Computed values

We ran r2SCAN meta-GGA on an O atom (bonded to 4 Zn; 3.91 Å from the defect) at interstitial H (charge +1; as a hydroxyl; nearest metals Zn at 2.4 Å, Ga at 2.5 Å, Zn at 2.6 Å, Zn at 2.6 Å and Zn at 2.8 Å) in Ga-Zn-O in the amorphous phase (Ga:Zn at. ratio 1:5) (remark: such values missed their lab check; a learned potential made the glass; includes a lasting rearrangement of the glass; the sign means little, as η is near 1) and found that its ¹⁷O quadrupole coupling constant (C_Q) is -2.33 MHz and its quadrupolar asymmetry parameter ηQ is 0.97.
We ran HSE06 on r²SCAN geometries on an O atom (bonded to 3 Ga; 2.71 Å from the defect) at interstitial H (charge -1; as H on metal; nearest metals Ga at 1.5 Å, Ga at 2.2 Å, Ga at 2.7 Å, Ga at 2.8 Å and Ga at 2.9 Å) in a-Ga₂O₃ (remark: such values missed their lab check; a learned potential made the glass; usually not the lowest form at this charge) and found that its ¹⁷O quadrupole coupling constant (C_Q) is 5.10 MHz.
We ran LAK on r²SCAN geometries on an O atom (of a hydroxyl; neighbours Ga at 1.96 Å (which has 6 O), Zn at 2.01 Å (4 O), Ga at 2.13 Å (5 O); H at 0.983 Å; 0.98 Å from the defect) at interstitial H (charge -1; as a hydroxyl; nearest metals Zn at 2.4 Å, Ga at 2.4 Å, Ga at 2.4 Å, Ga at 2.5 Å and Ga at 2.7 Å) in amorphous In-Ga-Zn oxide (In:Ga:Zn = 1:4:1) (remark: such values missed their lab check; a learned potential made the glass; metals trap two of the electrons, and in HSE06 such forms are almost never as stable as charge +1; includes a lasting rearrangement of the glass) and found that its ¹⁷O quadrupole coupling constant (C_Q) is -4.85 MHz and its quadrupolar asymmetry parameter ηQ is 0.04.
We ran LAK on r²SCAN geometries on an O atom (bonded to 2 In and 2 Ga; to 1 In and 2 Ga without the defect; 2.42 Å from the defect) at interstitial H (charge -1; as H on metal; nearest metals Ga at 1.9 Å, Ga at 2.0 Å, In at 2.0 Å, Zn at 2.6 Å and In at 3.3 Å) in amorphous phase of In-Ga-Zn-O with 2:3:1 cation stoichiometry (remark: such values missed their lab check; a learned potential made the glass; usually not the lowest form at this charge) and found that its ¹⁷O quadrupole coupling constant (C_Q) is 3.96 MHz.
We ran r²SCAN with semicore states on an O atom (bonded to 2 Ga and 1 Zn at 1.82 to 1.99 Å) (the higher in coupling of 2 such) in Ga-Zn-O in the amorphous phase (Ga:Zn at. ratio 2:1) (defect-free, quenched sample 6) (remark: such values missed their lab check; a learned potential made the glass) and found that its ¹⁷O quadrupole coupling constant (C_Q) is 5.52 MHz.
When an O atom (bonded to 1 Ga and 3 Zn at 1.85 to 2.04 Å) in Ga-Zn-O in the amorphous phase (Ga:Zn at. ratio 1:1) (defect-free, quenched sample 6) is calculated with LAK on r²SCAN geometries (remark: such values missed their lab check; a learned potential made the glass), the ¹⁷O quadrupole coupling constant (C_Q) is -1.71 MHz.
When an O atom (bonded to 3 In and 2 Zn at 2.02 to 2.42 Å) in In-Zn-O in the amorphous phase (In:Zn at. ratio 1:2) (defect-free, quenched sample 4) is calculated with r²SCAN with semicore states (remark: such values missed their lab check; a learned potential made the glass), the ¹⁷O quadrupole coupling constant (C_Q) is -2.44 MHz.
We ran LAK on r²SCAN geometries on an O atom (bonded to 4 In; 2.22 Å from the defect) at an O vacancy (charge +2; the missing O was bonded to 2 In and 1 Ga; nearest metals Ga at 2.6 Å, In at 2.6 Å, In at 2.8 Å, In at 3.2 Å and In at 3.4 Å) in In-Ga-O in the amorphous phase (In:Ga at. ratio 2:1) (remark: such values missed their lab check; a learned potential made the glass; includes a lasting rearrangement of the glass) and found that its ¹⁷O quadrupole coupling constant (C_Q) is 2.61 MHz.
When an O atom (bonded to 1 In and 2 Ga at 1.82 to 2.11 Å) in In-Ga-O in the amorphous phase (In:Ga at. ratio 1:5) (defect-free, quenched sample 7) is calculated with r²SCAN with semicore states (remark: such values missed their lab check; a learned potential made the glass), the ¹⁷O quadrupole coupling constant (C_Q) is 6.08 MHz.
We ran r²SCAN with semicore states on an O atom (bonded to 2 In and 1 Ga at 1.86 to 2.20 Å) in amorphous phase of In-Ga-Zn-O with 3:2:1 cation stoichiometry (defect-free, quenched sample 5) (remark: such values missed their lab check; a learned potential made the glass) and found that its ¹⁷O quadrupole coupling constant (C_Q) is 4.36 MHz.
We ran LAK on r²SCAN geometries on an O atom (bonded to 1 Ga and 2 Zn; 3.95 Å from the defect) at an O vacancy holding two H (charge 0; as two H on metals; the missing O was bonded to 3 Ga; nearest metals Ga at 1.7 Å, Ga at 1.9 Å, Ga at 2.3 Å, Ga at 3.3 Å and Ga at 3.4 Å) in amorphous Ga-Zn oxide (Ga:Zn = 5:1) (remark: such values missed their lab check; a learned potential made the glass) and found that its ¹⁷O quadrupole coupling constant (C_Q) is 5.17 MHz.
When an O atom (bonded to 3 In and 1 Zn at 2.05 to 2.33 Å) in In-Zn-O in the amorphous phase (In:Zn at. ratio 5:1) (defect-free, quenched sample 7) is calculated with LAK on r²SCAN geometries (remark: such values missed their lab check; a learned potential made the glass), the ¹⁷O quadrupole coupling constant (C_Q) is 1.64 MHz.
When an O atom (bonded to 2 In and 1 Ga; to 3 In and 1 Ga without the defect; 1.77 Å from the defect) at an O vacancy (charge +2; the missing O was bonded to 2 In and 1 Ga; nearest metals Ga at 2.0 Å, In at 2.5 Å, In at 3.0 Å, In at 3.2 Å and Ga at 3.4 Å) in In-Ga-O in the amorphous phase (In:Ga at. ratio 3:1) is calculated with r2SCAN meta-GGA (remark: such values missed their lab check; a learned potential made the glass; includes a lasting rearrangement of the glass), the ¹⁷O quadrupole coupling constant (C_Q) is 4.39 MHz and the quadrupolar asymmetry parameter ηQ is 0.79.
We ran LAK on r²SCAN geometries on an O atom (bonded to 1 In and 2 Ga; 2.57 Å from the defect) at interstitial H (charge -1; as a hydroxyl; nearest metals Ga at 2.3 Å, Ga at 2.5 Å, In at 2.5 Å, In at 3.2 Å and In at 3.2 Å) in In-Ga-O in the amorphous phase (In:Ga at. ratio 1:1) (remark: such values missed their lab check; a learned potential made the glass; metals trap two of the electrons, and in HSE06 such forms are almost never as stable as charge +1; includes a lasting rearrangement of the glass) and found that its ¹⁷O quadrupole coupling constant (C_Q) is 4.54 MHz.
We ran r2SCAN meta-GGA on an O atom (bonded to 1 In, 1 Ga and 1 Zn; to 1 In, 1 Ga and 2 Zn without the defect; 2.23 Å from the defect) at an O vacancy with one H 3.2 Å away (charge -1; as H on metal; the missing O was bonded to 3 In and 1 Ga; the metals nearest to the vacant site are Zn at 1.4 Å, In at 1.8 Å, In at 2.3 Å, Ga at 3.0 Å and Ga at 3.5 Å) in InGaZnO₄ (amorphous, low density, 5.53 g/cm³) (remark: such values missed their lab check; a learned potential made the glass; metals trap two of the electrons, and in HSE06 such forms are almost never as stable as charge +1; includes a lasting rearrangement of the glass) and found that its ¹⁷O quadrupole coupling constant (C_Q) is 5.67 MHz and its quadrupolar asymmetry parameter ηQ is 0.67.
We ran r²SCAN with semicore states on an O atom (bonded to 2 Ga and 2 Zn at 1.90 to 2.09 Å) in amorphous Ga-Zn oxide (Ga:Zn = 1:2) (defect-free, quenched sample 4) (remark: such values missed their lab check; a learned potential made the glass) and found that its ¹⁷O quadrupole coupling constant (C_Q) is 2.50 MHz.
We ran LAK on r²SCAN geometries on an O atom (bonded to 3 In; 3.35 Å from the defect) at interstitial H (charge +1; as a hydroxyl; nearest metals In at 2.5 Å, Ga at 2.6 Å, Zn at 2.6 Å, In at 2.6 Å and In at 2.7 Å) in amorphous In-Ga-Zn oxide (In:Ga:Zn = 3:1:1) (remark: such values missed their lab check; a learned potential made the glass) and found that its ¹⁷O quadrupole coupling constant (C_Q) is 4.04 MHz.
When an O atom (bonded to 1 Ga and 2 Zn; 3.09 Å from the defect) at an O vacancy holding one H (charge -1; as H on metal; the missing O was bonded to 3 In and 1 Ga; nearest metals In at 2.2 Å, In at 2.6 Å, Ga at 2.7 Å, In at 2.8 Å and In at 3.3 Å) in amorphous In-Ga-Zn oxide (In:Ga:Zn = 5:1:6) is calculated with LAK on r²SCAN geometries (remark: such values missed their lab check; a learned potential made the glass; it may ionize in a larger cell; metals trap two of the electrons, and in HSE06 such forms are almost never as stable as charge +1), the ¹⁷O quadrupole coupling constant (C_Q) is 5.48 MHz.
We ran LAK on r²SCAN geometries on an O atom (bonded to 1 In and 3 Zn; 3.24 Å from the defect) at an O vacancy holding one H (charge +1; as H on metal; the missing O was bonded to 1 In and 3 Zn; nearest metals In at 2.0 Å, Zn at 2.1 Å, Zn at 2.3 Å, Zn at 3.1 Å and Zn at 3.2 Å) in In-Zn-O in the amorphous phase (In:Zn at. ratio 1:5) (remark: such values missed their lab check; a learned potential made the glass) and found that its ¹⁷O quadrupole coupling constant (C_Q) is 2.67 MHz.
When an O atom (bonded to 3 In and 1 Zn; 3.34 Å from the defect) at an O vacancy holding two H (charge +2; as one H on metal and a hydroxyl; the missing O was bonded to 4 In; nearest metals In at 2.1 Å, In at 2.3 Å, In at 2.3 Å, In at 2.7 Å and Zn at 3.7 Å) in amorphous In-Zn oxide (In:Zn = 2:1) is calculated with r2SCAN meta-GGA (remark: such values missed their lab check; a learned potential made the glass), the ¹⁷O quadrupole coupling constant (C_Q) is 3.30 MHz and the quadrupolar asymmetry parameter ηQ is 0.42.
We ran LAK on r²SCAN geometries on an O atom (bonded to 2 In and 1 Ga; 1.59 Å from the defect) at interstitial H (charge +1; as a hydroxyl; nearest metals In at 2.5 Å, In at 2.5 Å, In at 2.7 Å, Ga at 2.7 Å and Ga at 2.7 Å) in In-Ga-O in the amorphous phase (In:Ga at. ratio 1:2) (remark: such values missed their lab check; a learned potential made the glass) and found that its ¹⁷O quadrupole coupling constant (C_Q) is 3.72 MHz.
We ran HSE06 on r²SCAN geometries on an O atom (bonded to 2 In and 1 Zn; 3.08 Å from the defect) at an O vacancy holding one H (charge +1; as H on metal; the missing O was bonded to 3 In and 1 Ga; nearest metals Ga at 1.8 Å, In at 2.2 Å, In at 2.5 Å, In at 2.8 Å and In at 3.6 Å) in amorphous phase of In-Ga-Zn-O with 10:1:1 cation stoichiometry (remark: such values missed their lab check; a learned potential made the glass; the structure isn't a minimum in HSE06) and found that its ¹⁷O quadrupole coupling constant (C_Q) is 3.76 MHz.
We ran LAK on r²SCAN geometries on an O atom (bonded to 1 In and 2 Ga at 1.82 to 2.15 Å) in amorphous phase of In-Ga-Zn-O with 2:1:3 cation stoichiometry (defect-free, quenched sample 6) (remark: such values missed their lab check; a learned potential made the glass; the sign means little, as η is near 1) and found that its ¹⁷O quadrupole coupling constant (C_Q) is -4.30 MHz.
We ran HSE06 on r²SCAN geometries on an O atom (bonded to 1 In and 2 Ga; 2.46 Å from the defect) at an O vacancy (charge 0; the missing O was bonded to 2 Ga and 1 Zn; nearest metals Zn at 1.6 Å, Ga at 1.7 Å, Ga at 2.3 Å, Ga at 2.8 Å and Zn at 3.7 Å) in amorphous phase of In-Ga-Zn-O with 1:2:1 cation stoichiometry (remark: such values missed their lab check; a learned potential made the glass) and found that its ¹⁷O quadrupole coupling constant (C_Q) is 5.31 MHz.